First-principles data

The etch step (*NH)SiF(CH3)2 + HCl(g) → *NH2 + SiClF(CH3)2(g) (HCl breaking the last Si-N back bond) on α-cristobalite SiO$_2$(101) slab terminated by 4.9 single Si–OH groups per nm² of surface (1.63 nm² supercell) was studied in r²SCAN+rVV10, where its vacuum-referenced highest occupied eigenvalue of the slab prior to the step equals -7.14 eV, its pre-reaction lowest unoccupied energy level of the slab with respect to vacuum equals -1.13 eV, its highest occupied energy level of the slab relative to vacuum after the reaction step and removal of any gaseous product equals -7.46 eV and its bottom of the slab's unoccupied states relative to vacuum at the end of the step, with any evolved gas removed equals -1.41 eV.
The etch step (*N)2(*NH)SiH + HF(g) + NH3(g) → (*N)(*NH)SiHF + *NH + NH3(g) (HF breaking the Si-N back bond (to *N), with NH3 as the proton's relay) on β-Si$_3$N$_4$(0001) with surface Si-H and NH densities of 6.0 and 6.0 nm⁻² (1.50 nm² supercell) was studied in r²SCAN+rVV10, where its vacuum-referenced highest occupied eigenvalue of the slab prior to the step equals -5.15 eV, its pre-reaction lowest unoccupied energy level of the slab with respect to vacuum equals -0.63 eV, its highest occupied energy level of the slab relative to vacuum after the reaction step and removal of any gaseous product equals -5.21 eV and its bottom of the slab's unoccupied states relative to vacuum at the end of the step, with any evolved gas removed equals -0.65 eV.